{"formula": "amorphous InGaZnO4 of low density (5.53 g/cm³)", "case": "O atom (bonded to 1 In, 1 Ga and 1 Zn; to 1 In, 1 Ga and 2 Zn without the defect; 2.70 Å from the defect) at an O vacancy (charge +2; the missing O was bonded to 3 In and 1 Ga; nearest metals Ga at 2.1 Å, In at 2.4 Å, In at 2.4 Å, In at 2.6 Å and In at 3.1 Å)", "xc": "r²SCAN", "remark": "not checked against measurements; a learned potential made the glass; without the cell's charged background, about 0.2 eV higher per unit of positive charge; with the core hole its sign may differ", "O 1s XPS binding energy shift (initial-state approximation) referenced to the mean of all O sites in the defect-free film [eV]": 0.45, "initial-state O 1s core-level binding energy shift relative to the same atom in the defect-free structure [eV]": 0.68}
{"formula": "amorphous oxide with a metal composition of In:Ga:Zn = 10:1:1", "case": "O atom (of a hydroxyl; neighbours In at 2.16 Å (which has 6 O), In at 2.16 Å (6 O), Zn at 2.39 Å (5 O); H at 0.985 Å; 0.98 Å from the defect) at interstitial H (charge +1; as a hydroxyl; nearest metals Zn at 2.2 Å, In at 2.5 Å, In at 2.6 Å, In at 2.7 Å and In at 2.9 Å)", "xc": "r²SCAN", "remark": "not checked against measurements; a learned potential made the glass; without the cell's charged background, about 0.2 eV higher per unit of positive charge; with the core hole its sign may differ", "O 1s XPS binding energy shift (initial-state approximation) referenced to the mean of all O sites in the defect-free film [eV]": 0.35, "initial-state O 1s core-level binding energy shift relative to the same atom in the defect-free structure [eV]": 1.04}